compound & symmetry & system & method & remark & ΔHf [eV atom⁻¹] \\
\hline
TaNbCS & Imm2, no. 44 & - & SevenNet-0 (machine-learned potential) & - & -0.59 \\
ThCr2Si2-type BaNi2As2 & - & - & MACE-MPA-0 (machine-learned potential) & - & -0.65 \\
HfZr3N4 & Cmmm & - & r2SCAN & - & -1.99 \\
MoWS2Se2 & P-6m2, no. 187 & 1 + 1 superlattice & PET-OMAD-S+D3(BJ) (machine-learned potential) & - & -0.83 \\
Li-Hf-Ta-V compound Li4Hf2TaV & Pmm2, no. 25 & 2 + 2 superlattice & PBEsol & - & 0.40 \\
SiGeC6 & P-4m2 & 2 + 2 superlattice & PET-MAD-S 1.6 (machine-learned potential) & - & 0.62 \\
scandium aluminum indium nitride Sc4AlInN6 & Pmmm, no. 47 & 1 + 1 superlattice & LDA & doubtful: it includes the strain energy of another functional's geometry & -1.77 \\
NaAuO & Cmme & - & AM05 & - & -0.68 \\